DFT (r2SCAN) run on TiVNi6 in P-6m2 finished: ΔHf = -0.32 eV/atom
r2SCAN+rVV10 run on LaEuTe4 in P4mm finished: ΔHf = -1.50 eV/atom
DFT (r2SCAN) run on CaGe(BO3)2 in C2/c finished: ΔHf = -2.55 eV/atom
DFT (r2SCAN) run on Ti3MoC4 in I4/mmm finished: ΔHf = -0.77 eV/atom
r2SCAN+rVV10 run on C10H24AlN3 in P-1 finished: ΔHf = -0.12 eV/atom
r2SCAN+rVV10 run on GaMo4Te8 in F-43m finished: ΔHf = -0.30 eV/atom
DFT (r2SCAN) run on CaMgZn in P-62m finished: ΔHf = -0.21 eV/atom
DFT (r2SCAN) run on Sr2Cu3Ga5 in Ibam finished: ΔHf = -0.37 eV/atom